compound & symmetry & theory & result & lab value \\
\hline
Pt2ZnGa2Si & P-4m2 & GGA-PBEsol & density 10.34 g cm⁻³; D(E$_{F}$) 0.37 per eV per atom & - \\
irarsite (IrAsS) & P213 & r2SCAN+rVV10 & density 10.22 g cm⁻³; energy relative to the most stable decomposition products 6 meV per atom; cohesive energy per atom 5.29 eV per atom & IrAsS (pyrite type, Pa-3): density = 10.23 g/cm³ (298 K, X-ray density) \\
Th$_{4}$PdAg & I422, No. 97 & r2SCAN meta-GGA & density 11.59 g cm⁻³; energy relative to the most stable decomposition products 18 meV per atom; cohesive energy per atom 5.40 eV per atom; D(E$_{F}$) 1.01 per eV per atom & - \\
SrZnGeS$_{4}$ & I$\bar{4}$, No. 82 & GGA-PBEsol & density 3.63 g cm⁻³ & SrZnGeS4 (orthorhombic, Fdd2): density = 3.612 g/cm³ (X-ray density) \\